optB88-vdW//r2SCAN+rVV10 predicts that the reaction O-H* + HfCp(OMe)3 → O-Hf(C5H5)(OMe)2* + MeOH (HfCp(OMe)3 = (cyclopentadienyl)trimethoxohafnium) at a full inhibitor layer of aniline (bound by aniline + OH* → C6H6N* + H2O; 4.2 per nm²), less one molecule per cell, on amorphous HfO2 with 6.7 OH/nm² (1.19 nm² supercell) (remark: not checked against measurements; one patch of a glass that a learned potential made) has a reaction energy to the adsorbed products, relative to the separated reactants of -1.39 eV and an E(separated products) − E(separated reactants) of -0.81 eV.
optB88-vdW//r2SCAN+rVV10 predicts that the reaction Mo(CO)6 → Mo(CO)5* + CO* at a full inhibitor layer of ethanol (bound by EtOH → C2H5O* + ½ H2; 6.7 per nm²) on pristine TiN(100) (1.78 nm² supercell) (remark: not checked against measurements) has a reaction energy to the adsorbed products, relative to the separated reactants of 0.37 eV.
rev-vdW-DF2//r2SCAN+rVV10 gives the reaction [C4H6O2]H* + RuO4 → [C4H6O2]ORuO2(OH)* at a full inhibitor layer of butanoic acid (bound by nPrCOOH → C4H7O2* + ½ H2; 6.3 per nm²), less one molecule per cell, on bare Ru(0001) (1.57 nm² cell) (remark: not checked against measurements) a reaction energy to the adsorbed products, relative to the separated reactants of -0.90 eV.
ωB97M-V//r2SCAN+rVV10 predicts that the reaction [C9H17N2]* + Ru(tmm)(CO)3 → [C9H17N2]Ru(tmm)(CO)2* + CO (Ru(tmm)(CO)3 = tricarbonyl(trimethylenemethane)ruthenium) at a full inhibitor layer of 1,3-diisopropylimidazol-2-ylidene (bound by IiPr + H* → C9H17N2*; 0.7 per nm²) on methylated amorphous SiO2 (a model of SiOCH), with 2.8 Si-CH3 and 1.4 OH per nm² (1.45 nm² cell) (remark: not checked against measurements; a product has no bond to the surface, and might desorb; one patch of a glass that a learned potential made; the slab may have a lower form) has a reaction energy to the adsorbed products, relative to the separated reactants of 1.30 eV.